DFT results

rutile CrO2 (P42/mnm) was studied in DFT (PBE), where its unit cell dimension a equals 4.448 angstrom and its lattice parameter c equals 2.925 angstrom. Measurements on CrO2 (P42/mnm) find a = 4.41, c = 2.91 Å (tetragonal).
Hg2In3GaSe8 (C2) was studied in DFT (PBEsol), where its harmonic mean of the directional hole effective masses equals 0.172 m_0 and its mixing energy relative to HgIn<sub>2</sub>Se<sub>4</sub> and HgGa<sub>2</sub>Se<sub>4</sub> in the I-4 structure equals 3.167 meV per atom.
HfZrS4 (C2/m) was studied in optB88-vdW, where its harmonic mean of the directional hole effective masses equals 0.713 m_0.
Within DFT (PBE), substitutional Zn on the Mn site in MnFe (#221) (x_Zn = 6.25%) is found to have a spin polarization around the Fermi energy of 51.04 %, a net magnetic moment of the simulation cell (spin only) of 44.11 μ_B and a largest on-site spin moment of 1.550 μ_B.